Simulation summary

1. Si, interstitial F next to substitutional C (Fᵢ–C_Si), most stable configuration of each charge state: HSE06 hybrid DFT change in formation energy at a hydrostatic volume change of -1.5% (charge +1, Fermi level at the valence band top) -115 meV, change in formation energy at a hydrostatic volume change of +1.5% (charge +1, Fermi level at the valence band top) 110 meV, change in formation energy at -2% biaxial strain in the (001) plane in the most favourable orientation (charge +1, Fermi level at the valence band top) -125 meV, change in formation energy at +2% biaxial strain in the (001) plane in the most favourable orientation (charge +1, Fermi level at the valence band top) 309 meV, change in formation energy at -1% strain under uniaxial stress along [110] in the most favourable orientation (charge +1, Fermi level at the valence band top) -18 meV, change in formation energy at +1% strain under uniaxial stress along [110] in the most favourable orientation (charge +1, Fermi level at the valence band top) 29 meV
2. alpha-quartz GeO2 [P3121], vacancy of O, in its lowest form at each charge: HSE06 hybrid DFT (remark: not checked against measurements) change in formation energy at a hydrostatic volume change of -1.5% (charge +2, Fermi level at the valence band top) -59 meV, change in formation energy at a hydrostatic volume change of +1.5% (charge +2, Fermi level at the valence band top) 63 meV, change in formation energy at -2% biaxial strain in the (001) plane (charge +2, Fermi level at the valence band top) -165 meV, change in formation energy at -1% strain under uniaxial stress along [100] in the most favourable orientation (charge +2, Fermi level at the valence band top) -100 meV, change in formation energy at +1% strain under uniaxial stress along [100] in the most favourable orientation (charge +2, Fermi level at the valence band top) -42 meV
3. alpha-quartz SiO2 [P3221], Br on O's site, in its lowest form at each charge: HSE06 hybrid DFT (remark: not checked against measurements) change in formation energy at a hydrostatic volume change of -1.5% (charge +1, Fermi level at the valence band top) 69 meV, change in formation energy at a hydrostatic volume change of +1.5% (charge +1, Fermi level at the valence band top) -61 meV, change in formation energy at -2% biaxial strain in the (001) plane (charge +1, Fermi level at the valence band top) 168 meV, change in formation energy at +2% biaxial strain in the (001) plane (charge +1, Fermi level at the valence band top) -130 meV, change in formation energy at -1% strain under uniaxial stress along [100] in the most favourable orientation (charge +1, Fermi level at the valence band top) 22 meV, change in formation energy at +1% strain under uniaxial stress along [100] in the most favourable orientation (charge +1, Fermi level at the valence band top) -54 meV
4. InGaZnO4 [P2/m], Si on Ga's site next to a vacancy of In, with its cations ordered, in its lowest form at each charge: HSE06 hybrid DFT (remark: the supercell may bias an open shell's anisotropy; not checked against measurements) change in formation energy at a hydrostatic volume change of -1.5% (charge -1, Fermi level at the valence band top) -36 meV, change in formation energy at a hydrostatic volume change of +1.5% (charge -1, Fermi level at the valence band top) 20 meV, change in formation energy at -2% biaxial strain in the (001) plane (charge -1, Fermi level at the valence band top) -358 meV, change in formation energy at +2% biaxial strain in the (001) plane (charge -1, Fermi level at the valence band top) 127 meV, change in formation energy at -1% strain under uniaxial stress along [100] (charge -1, Fermi level at the valence band top) -47 meV, change in formation energy at +1% strain under uniaxial stress along [100] (charge -1, Fermi level at the valence band top) 34 meV
5. 4H-SiC [P63mc], Ca on Si's site, in its lowest form at each charge: HSE06 hybrid DFT (remark: not checked against measurements) change in formation energy at a hydrostatic volume change of -1.5% (charge -1, Fermi level at the valence band top) 307 meV, change in formation energy at a hydrostatic volume change of +1.5% (charge -1, Fermi level at the valence band top) -303 meV, change in formation energy at -2% biaxial strain in the (001) plane (charge -1, Fermi level at the valence band top) 717 meV, change in formation energy at +2% biaxial strain in the (001) plane (charge -1, Fermi level at the valence band top) -924 meV, change in formation energy at -1% strain under uniaxial stress along [100] in the most favourable orientation (charge -1, Fermi level at the valence band top) 85 meV, change in formation energy at +1% strain under uniaxial stress along [100] in the most favourable orientation (charge -1, Fermi level at the valence band top) -207 meV
6. tetragonal rutile SnO₂, N-for-O substitution next to a N-for-O substitution (N_O–N_O), most stable configuration of each charge state: HSE06 hybrid DFT (remark: the supercell may bias an open shell's anisotropy; not checked against measurements) change in formation energy at a hydrostatic volume change of -1.5% (charge 0) 117 meV, change in formation energy at a hydrostatic volume change of +1.5% (charge 0) -113 meV, change in formation energy at -2% biaxial strain in the (001) plane (charge 0) 207 meV, change in formation energy at +2% biaxial strain in the (001) plane (charge 0) -170 meV, change in formation energy at -1% strain under uniaxial stress along [100] in the most favourable orientation (charge 0) 16 meV, change in formation energy at +1% strain under uniaxial stress along [100] in the most favourable orientation (charge 0) -23 meV
7. alpha-Al₂O₃, Cd-for-Al substitution (Cd_Al), most stable configuration of each charge state: HSE06 hybrid DFT (remark: the supercell may bias an open shell's anisotropy; not checked against measurements) change in formation energy at a hydrostatic volume change of -1.5% (charge +1, Fermi level at the valence band top) 258 meV, change in formation energy at a hydrostatic volume change of +1.5% (charge +1, Fermi level at the valence band top) -252 meV, change in formation energy at -2% biaxial strain in the (001) plane (charge +1, Fermi level at the valence band top) 614 meV, change in formation energy at +2% biaxial strain in the (001) plane (charge +1, Fermi level at the valence band top) -410 meV, change in formation energy at -1% strain under uniaxial stress along [100] in the most favourable orientation (charge +1, Fermi level at the valence band top) 109 meV, change in formation energy at +1% strain under uniaxial stress along [100] in the most favourable orientation (charge +1, Fermi level at the valence band top) -70 meV
8. B20 CoSi [P2₁3], Sc-for-Co substitution (Sc_Co): DFT (PBEsol) (remark: not checked against measurements) change in formation energy at a hydrostatic volume change of -1.5% 299 meV, change in formation energy at a hydrostatic volume change of +1.5% -291 meV, change in formation energy at -2% biaxial strain in the (001) plane 504 meV, change in formation energy at +2% biaxial strain in the (001) plane -452 meV, change in formation energy at -1% strain under uniaxial stress along [100] 88 meV, change in formation energy at +1% strain under uniaxial stress along [100] -84 meV
9. AlAs, As on the Al site (As_Al), most stable configuration of each charge state: HSE06 hybrid DFT (remark: not checked against measurements) change in formation energy at a hydrostatic volume change of -1.5% (charge +1, Fermi level at the valence band top) 39 meV, change in formation energy at a hydrostatic volume change of +1.5% (charge +1, Fermi level at the valence band top) -37 meV, change in formation energy at -2% biaxial strain in the (001) plane (charge +1, Fermi level at the valence band top) 119 meV, change in formation energy at +2% biaxial strain in the (001) plane (charge +1, Fermi level at the valence band top) 66 meV, change in formation energy at -1% strain under uniaxial stress along [110] (charge +1, Fermi level at the valence band top) 71 meV, change in formation energy at +1% strain under uniaxial stress along [110] (charge +1, Fermi level at the valence band top) 14 meV
10. GaN, Ga-site vacancy next to a Ge-for-Ga substitution (V_Ga–Ge_Ga), most stable configuration of each charge state: HSE06 hybrid DFT (remark: not checked against measurements) change in formation energy at a hydrostatic volume change of -1.5% (charge -1, Fermi level at the valence band top) 19 meV, change in formation energy at a hydrostatic volume change of +1.5% (charge -1, Fermi level at the valence band top) -35 meV, change in formation energy at -2% biaxial strain in the (001) plane (charge -1, Fermi level at the valence band top) 18 meV, change in formation energy at +2% biaxial strain in the (001) plane (charge -1, Fermi level at the valence band top) -269 meV, change in formation energy at -1% strain under uniaxial stress along [100] in the most favourable orientation (charge -1, Fermi level at the valence band top) -31 meV, change in formation energy at +1% strain under uniaxial stress along [100] in the most favourable orientation (charge -1, Fermi level at the valence band top) -58 meV
11. Ge, interstitial O next to substitutional N (Oᵢ–N_Ge), most stable configuration of each charge state: HSE06 hybrid DFT change in formation energy at a hydrostatic volume change of -1.5% (charge -1, Fermi level at the valence band top) -52 meV, change in formation energy at a hydrostatic volume change of +1.5% (charge -1, Fermi level at the valence band top) 43 meV, change in formation energy at -2% biaxial strain in the (001) plane in the most favourable orientation (charge -1, Fermi level at the valence band top) -236 meV, change in formation energy at +2% biaxial strain in the (001) plane in the most favourable orientation (charge -1, Fermi level at the valence band top) -140 meV, change in formation energy at -1% strain under uniaxial stress along [110] in the most favourable orientation (charge -1, Fermi level at the valence band top) -199 meV, change in formation energy at +1% strain under uniaxial stress along [110] in the most favourable orientation (charge -1, Fermi level at the valence band top) -138 meV
12. cubic Y₂O₃ [Ia3̄], Si-for-Y substitution (Si_Y), most stable configuration of each charge state: HSE06 hybrid DFT (remark: the supercell may bias an open shell's anisotropy; not checked against measurements) change in formation energy at a hydrostatic volume change of -1.5% (charge +2, Fermi level at the valence band top) -136 meV, change in formation energy at a hydrostatic volume change of +1.5% (charge +2, Fermi level at the valence band top) 118 meV, change in formation energy at -2% biaxial strain in the (001) plane in the most favourable orientation (charge +2, Fermi level at the valence band top) -252 meV, change in formation energy at +2% biaxial strain in the (001) plane in the most favourable orientation (charge +2, Fermi level at the valence band top) 155 meV, change in formation energy at -1% strain under uniaxial stress along [110] in the most favourable orientation (charge +2, Fermi level at the valence band top) -72 meV, change in formation energy at +1% strain under uniaxial stress along [110] in the most favourable orientation (charge +2, Fermi level at the valence band top) 25 meV
13. o-HfO₂ [Pca2₁], Y-for-Hf substitution (Y_Hf), most stable configuration of each charge state: HSE06 hybrid DFT (remark: not checked against measurements) change in formation energy at a hydrostatic volume change of -1.5% (charge -1, Fermi level at the valence band top) 153 meV, change in formation energy at a hydrostatic volume change of +1.5% (charge -1, Fermi level at the valence band top) -143 meV, change in formation energy at -2% biaxial strain in the (001) plane (charge -1, Fermi level at the valence band top) 245 meV, change in formation energy at +2% biaxial strain in the (001) plane (charge -1, Fermi level at the valence band top) -229 meV, change in formation energy at -1% strain under uniaxial stress along [100] (charge -1, Fermi level at the valence band top) 16 meV, change in formation energy at +1% strain under uniaxial stress along [100] (charge -1, Fermi level at the valence band top) -13 meV
14. ordered Hf₀.₅Zr₀.₅O₂ [Pc], N-for-O substitution next to an Al-for-Zr substitution (N_O–Al_Zr), alloy with ordered site occupancies, energetically preferred defect structure taken separately for each charge: HSE06 hybrid DFT (remark: the supercell may bias an open shell's anisotropy; not checked against measurements) change in formation energy at a hydrostatic volume change of -1.5% (charge +1, Fermi level at the valence band top) 18 meV, change in formation energy at a hydrostatic volume change of +1.5% (charge +1, Fermi level at the valence band top) -36 meV, change in formation energy at -2% biaxial strain in the (001) plane (charge +1, Fermi level at the valence band top) -37 meV, change in formation energy at +2% biaxial strain in the (001) plane (charge +1, Fermi level at the valence band top) -77 meV, change in formation energy at -1% strain under uniaxial stress along [100] (charge +1, Fermi level at the valence band top) -4 meV, change in formation energy at +1% strain under uniaxial stress along [100] (charge +1, Fermi level at the valence band top) -7 meV
15. C [Fd3̄m], substitutional Ag (Ag_C), most stable configuration of each charge state: HSE06 hybrid DFT (remark: the spin is unsure) change in formation energy at a hydrostatic volume change of -1.5% (charge +1, Fermi level at the valence band top) 589 meV, change in formation energy at a hydrostatic volume change of +1.5% (charge +1, Fermi level at the valence band top) -574 meV, change in formation energy at -2% biaxial strain in the (001) plane in the most favourable orientation (charge +1, Fermi level at the valence band top) 1457 meV, change in formation energy at +2% biaxial strain in the (001) plane in the most favourable orientation (charge +1, Fermi level at the valence band top) -1178 meV, change in formation energy at -1% strain under uniaxial stress along [110] in the most favourable orientation (charge +1, Fermi level at the valence band top) 326 meV, change in formation energy at +1% strain under uniaxial stress along [110] in the most favourable orientation (charge +1, Fermi level at the valence band top) -324 meV
16. zincblende Si₀.₅Ge₀.₅ [F4̄3m], interstitial Mn (Mnᵢ), alloy with ordered site occupancies, energetically preferred defect structure taken separately for each charge: HSE06 hybrid DFT (remark: not checked against measurements) change in formation energy at a hydrostatic volume change of -1.5% (charge +2, Fermi level at the valence band top) 111 meV, change in formation energy at a hydrostatic volume change of +1.5% (charge +2, Fermi level at the valence band top) -107 meV, change in formation energy at -2% biaxial strain in the (001) plane in the most favourable orientation (charge +2, Fermi level at the valence band top) 387 meV, change in formation energy at +2% biaxial strain in the (001) plane in the most favourable orientation (charge +2, Fermi level at the valence band top) 160 meV, change in formation energy at -1% strain under uniaxial stress along [110] in the most favourable orientation (charge +2, Fermi level at the valence band top) 187 meV, change in formation energy at +1% strain under uniaxial stress along [110] in the most favourable orientation (charge +2, Fermi level at the valence band top) 38 meV